DFT results

formula	symmetry	case	method	remark	calculated band gap Eg [eV]	lab value
Zn₂Mg₂CaSrGe₄	C222, no. 21	uniaxial strain ε = +2% along [001]	DFT-PBEsol	-	0.00	-
rubidium aluminum gallium sulfide Rb₂AlGaS₄	C2, no. 5	-	DD-r2SCANH	doubtful: the cell may not be fully relaxed	5.36	-
CBrAs	R3m, no. 160	(0001) plane strained biaxially by -1%	DFT (LDA)	-	2.15	-
Zr-Ag-Au compound Zr₆AgAu	Pm3̄, no. 200	at the lattice parameters of Ti₆AgAu	DFT-r2SCAN	-	0.00	-
Au-Pd-Co-Sn compound AuPd₂CoSn₂	P3m1, no. 156	-	DFT-r2SCAN	-	0.00	-
MgHg₄Se₄Te	Imm2, no. 44	-	HSEsol	-	0.23	-
barium lanthanum oxide Ba₂La₂O₅	P4/mmm, no. 123	-	DFT (LDA)	-	1.75	-
rubidium vanadium bromide RbVBr₆	F4̄3m, no. 216	at the lattice parameters of CsVBr₆	evGW@r2SCAN	-	3.65	-
vanadium carbide V₃C	Pmmn, no. 59	-	r2SCAN+rVV10	-	0.00	-
Nb-Mo-Ni compound Nb₄Mo₃Ni₂	P3̄m1, no. 164	-	HISS	-	0.00	-
Zn-Au-Ag compound ZnAuAg₃	P1, no. 1	-	DFT-HSE06	-	0.00	-
Sn₃Br₄I₂	P3̄m1, no. 164	(0001) plane strained biaxially by -2%	DFT-r2SCAN	-	2.12	-
sodium calcium gallium oxide NaCa₂GaO₄	I4̄2m, no. 121	-	DFT (LDA)	-	2.99	-
cadmium hafnium titanium oxide Cd₂HfTiO₆	R3, no. 146	uniaxial strain ε = +1.5% along [0001]	N12	-	3.13	-
InAl₃As₃Bi	Amm2, no. 38	-	DFT-PBEsol	-	0.00	-
InGa4N2As3	R3m	-	DFT-HSE06	-	0.00	-
strontium hafnium platinum oxide Sr₂HfPtO₆	C2/m, no. 12	P = 20 GPa	HSE03	-	3.56	-
Sn₄CdZn₃As₆Sb₂	P1, no. 1	-	SCAN+rVV10	-	0.00	-
Ir₄SiGe	Pmn2₁, no. 31	sheared by +1.8% between the [100] and [001] axes	HISS	-	0.00	-
zinc-blende HgSe	-	-	HSEsol	-	0.00	band gap = 0.0 eV (zero-gap material)
vanadium tungsten silicide V₂WSi₆	C222, no. 21	uniaxial strain ε = -2% along [001]	DFT-HSE06	-	0.00	-
PdNb2S6	C2/m	+2% uniaxial strain along [010]	rev-vdW-DF2	-	0.00	-
Mn-Fe compound Mn₅Fe	Cm, no. 8	(100) plane strained biaxially by +0.8%	r2SCAN+rVV10	-	0.00	-
SbAs5S3Se6	Cm	+1.5% uniaxial strain along [100]	HSEsol	-	0.92	-
magnesium cadmium zinc selenide MgCd₃Zn₂Se₆	Cm, no. 8	-	sX-LDA	-	1.70	-
Hg₂Cd₂SeTe₃	Fmm2, no. 42	-	DFT (LDA)	-	0.00	-
scandium tantalum oxide ScTa₃O₉	Pnma, no. 62	-	HSE12	-	4.61	-
lanthanum indium sulfide LaInS₂	R3̄m, no. 166	(0001) plane strained biaxially by -3%	DFT-HSE06	-	2.08	-
OsS₂Br₁₂	C2/m, no. 12	P = 1 GPa	DFT-HSE06	-	1.20	-
VSrSbO₆	P1̄, no. 2	P1̄ configuration, 33% heteroatomic pairs	DFT-r2SCAN	-	2.84	-
cadmium mercury telluride Cd₃Hg₂Te₅	Imm2, no. 44	-	DFT (LDA)	-	0.00	-
iron scandium nitride Fe₆Sc₂N	P4/mmm, no. 123	at the lattice parameters of Fe₆Ga₂N	DFT-HSE06	-	0.00	-